Simulation summary

Within r2SCAN with HSE06 band edges, Ag-site Ce in tetragonal InMg2AgS4 (I-42m) (defect formation energy minimized over growth conditions) (remark: further charges may be stable) is found to have a ΔHf (EF = E_VBM + Eg/2) of 2.26 eV. Tm on Cu's site in Cu2MoS4 (P-42m) was studied in r2SCAN+rVV10 with HSE06 band edges (remark: further charges may be stable), where its emission linewidth at room temperature for electron capture by the +2 charge state equals 0.20 eV. The B–Li complex (BGa–LiGa) in wurtzite gallium nitride was studied in r²SCAN (remark: the host may rearrange around B_Ga–Li_Ga(+1)), where its Eb (positive means attraction) for (B_Ga-Li_Ga)⁺ from B_Ga⁰ + Li_Ga⁺ equals 0.35 eV. The (110) surface of Ti3Cu3O (Fd-3m) (ending in half a plane of Cu over Ti2Cu3O) was studied in r²SCAN, where its work function φ equals 3.8 eV.